Calculated properties

- chalcopyrite CuBSe<sub>2</sub>, iridium at the copper position, on 1 of 8 sublattice sites: DFT-PBEsol substitution energy 2.51 eV
- GaBAs2 (P3m1), (11-20) surface, 11.0 Å film: DFT-PBEsol ionization potential 4.53 eV
- Y2Ta2C3 (C2/m), (001) surface, 10.9 Å film: DFT-r2SCAN mean distance to the nearest neighbour 2.196 Å, distance between the film's outermost nuclei 8.878 Å, shortest distance between two atoms 2.008 Å
- Ba4SrSn3O12 (Im-3m), neutral Sr-on-Ba antisite, 40-atom cell, from the pure elements: MS-B86bl (remark: doubtful: it includes the strain energy of another functional's geometry) formation energy 0.31 eV
- (010) BiRhSr surface (No. 11), 4.5 Å thin film: optB88-vdW calculated band gap 0.00 eV
- Hf2CrN3 (Immm): WC density of states within about 0.2 eV of the Fermi level 0.299 states/eV per atom, spin polarisation near the Fermi level -24.42 %, largest spin moment on one atom 2.279 μB
- Zr<sub>3</sub>Hf<sub>2</sub>ScN<sub>6</sub> (No. 12): r2SCAN+SOC (remark: doubtful: it includes the strain energy of another functional's geometry) formation energy -2.00 eV/atom
- NiAs-type SnPt, manganese at the platinum position, doped with 25% manganese: DFT-r2SCAN lattice constant a 4.171 Å, lattice constant c 5.417 Å, mean distance from the doped site to its 8 nearest neighbours 2.760 Å, change in volume per atom 0.600 %